Simulation summary

Task: estimate the r2SCAN result for TlOsSc$_{2}$ (space group P4/mmm).
Answer: unscreened plasma energy of free electrons 4.67 eV, least unscreened plasma energy over polarisations 4.02 eV, lowest plasmon 11.87 eV, sunlight absorbed by an opaque piece 44 %, daylight through a 10 nm film 20 % and width of hyperbolic range 0.05 eV

Task: estimate the r2SCAN+rVV10 result for MgY$_{3}$C$_{3}$ (space group Pmma).
Answer: unscreened plasma energy of free electrons 2.56 eV, least unscreened plasma energy over polarisations 1.88 eV, lowest plasmon 13.84 eV, sunlight absorbed by an opaque piece 55 %, daylight through a 10 nm film 50 % and width of hyperbolic range 0.00 eV

Task: estimate the r2SCAN result for Au$_{4}$Pd$_{3}$Y (space group I4/mmm).
Answer: unscreened plasma energy of free electrons 3.81 eV, least unscreened plasma energy over polarisations 3.23 eV, sunlight absorbed by an opaque piece 41 %, daylight through a 10 nm film 25 %, width of hyperbolic range 0.00 eV and mean interband ε2 from 800 to 2500 nm 39

Q: What does r2SCAN give for RhWV$_{6}$ (space group Cmmm)?
A: The unscreened plasma energy of free electrons is 5.17 eV, the least unscreened plasma energy over polarisations is 4.97 eV, the lowest plasmon is 10.87 eV, the plasmonic quality −ε1/ε2 at 633 nm is 0.14, the sunlight absorbed by an opaque piece is 34 % and the daylight through a 10 nm film is 16 %.